- maricite-type AgMgVO$_{4}$: r2SCAN zz component of the V electric-field-gradient tensor in its principal axis system -2.91 ×10²¹ V/m², V quadrupolar asymmetry parameter η$_{Q}$ 0.86, magnitude of e²qQ/h at the V site 3.66 MHz, highest V NQR frequency 0.721 MHz
- Cu$_{2}$V$_{6}$O$_{15}$ (P$\bar{1}$): r2SCAN+U zz component of the Cu electric-field-gradient tensor in its principal axis system -6.23 ×10²¹ V/m², Cu quadrupolar asymmetry parameter η$_{Q}$ 0.93, magnitude of e²qQ/h at the Cu site 33.1 MHz, highest Cu NQR frequency 18.8 MHz
- Pd$_{2}$CuIn (I4/mmm): r2SCAN zz component of the Pd electric-field-gradient tensor in its principal axis system 5.51 ×10²¹ V/m², Pd quadrupolar asymmetry parameter η$_{Q}$ 0.00, magnitude of e²qQ/h at the Pd site 87.9 MHz, highest Pd NQR frequency 26.4 MHz, zz component of the Cu electric-field-gradient tensor in its principal axis system -2.16 ×10²¹ V/m², Cu quadrupolar asymmetry parameter η$_{Q}$ 0.00
- BiAs$_{3}$ (Pmm2): r2SCAN+rVV10 zz component of the Bi electric-field-gradient tensor in its principal axis system 14.6 ×10²¹ V/m², Bi quadrupolar asymmetry parameter η$_{Q}$ 0.12, magnitude of e²qQ/h at the Bi site 149 MHz, highest Bi NQR frequency 24.8 MHz
- SrSe$_{2}$ (I4/mcm): r2SCAN+rVV10 zz component of the Sr electric-field-gradient tensor in its principal axis system -0.25 ×10²¹ V/m², Sr quadrupolar asymmetry parameter η$_{Q}$ 0.00, magnitude of e²qQ/h at the Sr site 1.88 MHz, highest Sr NQR frequency 0.313 MHz, zz component of the Se electric-field-gradient tensor in its principal axis system 56.9 ×10²¹ V/m², Se quadrupolar asymmetry parameter η$_{Q}$ 0.03
- RbLiU$_{2}$Se$_{5}$ (I4/mcm): r2SCAN+rVV10 zz component of the Rb electric-field-gradient tensor in its principal axis system -1.34 ×10²¹ V/m², Rb quadrupolar asymmetry parameter η$_{Q}$ 0.00, magnitude of e²qQ/h at the Rb site 4.34 MHz, highest Rb NQR frequency 2.17 MHz, zz component of the Li electric-field-gradient tensor in its principal axis system -0.056 ×10²¹ V/m², Li quadrupolar asymmetry parameter η$_{Q}$ 0.00
- LaRuIn$_{5}$ (P4/mmm): r2SCAN zz component of the La electric-field-gradient tensor in its principal axis system -0.52 ×10²¹ V/m², La quadrupolar asymmetry parameter η$_{Q}$ 0.00, magnitude of e²qQ/h at the La site 2.57 MHz, highest La NQR frequency 0.550 MHz
- C$_{3}$H$_{8}$Cl$_{5}$N$_{2}$NaO$_{2}$Os (P$\bar{1}$): r2SCAN+rVV10 zz component of the Na electric-field-gradient tensor in its principal axis system 0.69 ×10²¹ V/m², Na quadrupolar asymmetry parameter η$_{Q}$ 0.32, magnitude of e²qQ/h at the Na site 1.73 MHz, highest Na NQR frequency 0.879 MHz